| formula | symmetry | system | method | remark | result |
|---|---|---|---|---|---|
| bare Cu(111) surface versus a methylated amorphous SiO2 surface used to model SiOCH, with 2.8 Si-CH3 and 1.4 OH per nm² | - | initial uptake of bis(ethylcyclopentadienyl)ruthenium after the inhibitor 2,2,6,6-tetramethyl-3,5-heptanedione (enol) (100 Pa; a full layer wherever it stays), precursor pressure at the surface 10 Pa | transition-state theory on optB88-vdW//r2SCAN+rVV10 (no better than guessing on published processes) | r2SCAN+rVV10 missed its lab check on sticking probabilities; first steps on ideal surfaces, not a film's selectivity; one patch of a glass that a learned potential made; the limits are for a further step that takes 1 s or no time; the slab may have a lower form; this approach missed its lab check on selectivity; uptake on Cu(111) may be too high; uptake on SiOCH may be too high | lower limit of log10 of the uptake rate on Cu(111) over that on SiOCH (150 °C) 2.7; lower limit of log10 of the uptake rate on Cu(111) over that on SiOCH (350 °C) 7.6; upper limit of log10 of the uptake rate on Cu(111) over that on SiOCH (150 °C) 6.4; upper limit of log10 of the uptake rate on Cu(111) over that on SiOCH (350 °C) 10.4 |
| a-InGaZnO4 (cooling rate 270 K/ps) | - | Ga atom (bonded to 5 O; 3.97 Å from the defect) at an O vacancy (charge 0; the missing O was bonded to 1 In, 1 Ga and 2 Zn; nearest metals Zn at 1.7 Å, Zn at 1.7 Å, Ga at 1.7 Å, In at 2.4 Å and In at 3.4 Å) | HSE06 on r2SCAN geometries | such values missed their lab check; a learned potential made the glass; includes a lasting rearrangement of the glass | quadrupole coupling C_Q of ⁷¹Ga -11.3 MHz |
| bare Ru(0001) | - | reaction AlEt3 → AlEt2* + Et* (AlEt3 = triethylaluminium) at a full inhibitor layer of aniline (bound by aniline → C6H6N* + ½ H2; 1.9 per nm²), 1.57 nm² cell | r2SCAN+rVV10 | not checked against measurements; from a constrained structure, not a true saddle | transition-state energy (relative to the separated reactants) -1.28 eV; activation barrier (from the adsorbed state) 0.60 eV |
| Pca21-phase ZrO2 doped with 12.5% Al and 6.25% Ge (cation-site basis) and containing 3.12% compensating O vacancies (O-site basis) | - | unstressed, one Zr26Al4Ge2O62 special quasi-random structure, single-domain, long axis labelled 1, positive 3 along the polarization relative to the fluorite parent phase | r2SCAN+rVV10 | not checked against measurements; the polar phase is strongly distorted | piezoelectric constant d33,f of a clamped film (along c) -8.37 pm/V |
| the reaction HCOOH* → HCO* + OH* on Mo(110) precovered with 8.9 Cl per nm² | - | 1.12 nm² cell | r2SCAN+rVV10//rev-vdW-DF2 | the same calculation in rev-vdW-DF2 missed its lab check on clean surfaces' barriers; the layer rearranges into a higher form than its reference, and a lower one may exist; it binds differently on the clean surface | energy of the transition state less that on the clean surface, both relative to the gas 2.08 eV |
| gaseous RuHCl3⁺ | - | doublet, rearranged, cation of: trichlorohydridoruthenium | r2SCAN-D4//ωB97X-D3(BJ) | a ground state's spin is unsure | electronic energy of the quartet relative to the doublet -0.48 eV |
| Si | Fd-3m, #227 | brittle cleavage on a (111) plane containing an interstitial hydrogen layer, after cleavage and relaxation with H left on the surface, electrically neutral slab, plane-to-plane distance 2.36 Å where cut, H areal density in the plane 7.8 atoms/nm² or 1 per primitive mesh | r2SCAN | may be a surface state | depth of the highest filled level below the vacuum level (of the face with H) 4.55 eV |
| a-Al2O3/a-InGaZnO4 stack | - | O atom (bonded to 3 Al at 1.80 to 1.91 Å; 1.9 Å from the defect's centre; 5.2 Å into the amorphous Al2O3 from the interface) at an O vacancy with added 2 F (charge 0; 5.6 Å into the amorphous Al2O3 from the interface) in a stack | r2SCAN ΔSCF on HSE06 geometries | atoms' shifts narrowly missed their lab check; one small model of the interface | core-level O 1s binding-energy shift (relative to the same atom without the defect) 0.59 eV |